DFT results

## orthorhombic Sc$_2$NiSi$_6$ (space group Cmmm), (131) surface plane, spin-restricted
r2SCAN results
workfunction: 4.24 eV

## monoclinic CoSb$_2$ (space group P2$_1$/c), (21$\bar{1}$) surface plane, spin-restricted
r2SCAN results
surface energy: 0.94 J/m²

## rhombohedral MgBe$_{10}$C$_4$N$_2$ (space group R$\bar{3}$m)
r2SCAN results
crystal density: 2.66 g cm⁻³
E$_{compound}$ − E$_{competing}$ phases: 8 meV atom⁻¹
cohesive energy: 5.24 eV atom⁻¹

## orthorhombic LuSc$_5$WN$_8$ (space group Immm)
r2SCAN results
calculated direct band gap: 0.66 eV

## cubic Ba$_3$Sc$_2$Te$_2$O$_{12}$ (space group Pn$\bar{3}$m)
r2SCAN results
electronic part of the relative permittivity (ε$_{el}$): 4.04
min. optical phonon freq. (Γ point): 95 1/cm
wavenumber of the highest vibrational mode at the Brillouin zone center with TO–LO splitting: 766 1/cm

## Ca3WO6 (space group P21/c)
HSE06 results
net spin moment: 0.00 Bohr magnetons per atom

## tetragonal Cs$_3$SbO (space group P$\bar{4}$m2)
r2SCAN+rVV10 results
net spin moment: 0.00 Bohr magnetons per atom

## BSe (space group C2/m), (20-1) surface
r2SCAN+rVV10 results
IP: 5.55 eV

## monoclinic RbCuS$_4$ (space group C2/c)
r2SCAN results
average volume per atom: 25.2 A^3/atom

## GaThN (space group Cmcm)
r2SCAN+rVV10 results
crystal density: 8.50 g cm⁻³
cohesive energy: 6.03 eV atom⁻¹
density of states at the Fermi level: 0.243 per eV per atom

## LiCu4Cd10Ga5S20 (space group P2)
r2SCAN results
formation enthalpy: -0.77 eV atom⁻¹

## monoclinic Na$_2$HfGeO$_5$ (space group P2$_1$/c)
r2SCAN+rVV10 results
average volume per atom: 12.9 A^3/atom

## rhombohedral YZrAsS (space group R3m)
PBEsol results
shear modulus μ: 71 GPa
modulus of elasticity: 175 GPa

## monoclinic Rb$_2$CoWTe$_2$O$_{12}$ (space group C2/m), neutral O vacancy (V$_{\mathrm{O}}$)
r2SCAN+U results
total magnetic moment difference (cell with one vacancy minus perfect cell): 0.00 Bohr magnetons

## tetragonal ordered CdTe$_{0.25}$Se$_{0.75}$ (space group I$\bar{4}$2m)
HSE06 results
calculated direct band gap: 1.42 eV
crystal density: 5.55 g cm⁻³

## SrCa2O3 (space group C2/m)
HSE06 results
calculated band gap: 5.07 eV

## Mg4Cd4O(O2)F12 (space group R3m)
r2SCAN+rVV10 results
average volume per atom: 11.7 A^3/atom

## monoclinic Ga$_2$AlIrO$_6$ (space group P2$_1$/m), carriers: electrons
HSE06 with spin-orbit coupling where it matters, at 300 K results
HSE06 electron DOS mass: 0.35 m₀

## monoclinic CsCu$_2$NbSe$_2$S$_2$ (space group Cc)
r2SCAN+rVV10 results
crystal density: 4.62 g cm⁻³
cohesive energy: 4.37 eV atom⁻¹

## monoclinic Pb$_2$HfO$_6$ (space group P2/c)
HSE06 results
calculated band gap: 1.73 eV

## orthorhombic (NH$_4$)$_2$C$_2$O$_4$·H$_2$O (space group P2$_1$2$_1$2)
r2SCAN results
shear modulus μ: 12 GPa
modulus of elasticity: 32 GPa

## cubic PtSi$_2$ (space group Fm$\bar{3}$m)
r2SCAN results
average volume per atom: 16.0 A^3/atom

## TiSi2N4 (space group P63/mmc)
HSE06 results
calculated direct band gap: 2.77 eV

## tetragonal ZrGa$_3$ (space group I4/mmm), (100) surface plane
r2SCAN results
workfunction: 4.12 eV